Computed values

ZnAg5Sr6 (Cmmm) | r2SCAN | absorption cross section per particle volume (C_abs/V) for a small sphere immersed in water, 400 to 700 nm 33 μm²/μm³ | absorption cross section per particle volume (C_abs/V) for a small sphere immersed in water, 700 to 1350 nm 13 μm²/μm³
RhTaGe (P-6m2) | r2SCAN | absorption cross section per particle volume (C_abs/V) for a small sphere immersed in water, 400 to 700 nm 8.1 μm²/μm³ | absorption cross section per particle volume (C_abs/V) for a small sphere immersed in water, 700 to 1350 nm 2.8 μm²/μm³
AuZr2B2 (Cmmm) | r2SCAN | ⟨V_Bader⟩(Zr) 13.1 Å^3 | ⟨V_Bader⟩(Au) 24.3 Å^3 | ⟨V_Bader⟩(B) 10.5 Å^3
SrSc2Se4 (P2/m) | r2SCAN+SOC | r2SCAN+SOC band gap 1.02 eV
RhSrF5 (C2/c) | r2SCAN shifted to the HSE06 gap | optical absorption edge at 1 μm⁻¹ (direct transitions only) 3.57 eV | calculated absorption edge offset above E_g 0.61 eV | optical absorption edge at 10 μm⁻¹ (direct transitions only) 3.67 eV | absorption coefficient at 589 nm from direct transitions 0.00 per μm | maximum theoretical PV efficiency for a 0.5-micrometer-thick absorber (direct absorption only) 1.0 %
Ni2SeO3F2 (Pnma) | r2SCAN+U shifted to the HSE06 gap | refractive index n (λ → ∞) 1.83 | optical dielectric constant 3.34 | RI at 589 nm 1.86 | long-wavelength birefringence 0.112 | refractive-index anisotropy at 589 nm 0.122 | Abbe number V_d 39
AmGe2VO7 (C2) | r2SCAN+U | magnetic moment on the americium atom 5.41 μ_B | magnetic moment on the vanadium atom 1.53 μ_B
Au2PdBa (R-3m) | HSE06 | calculated band gap E_g 0.00 eV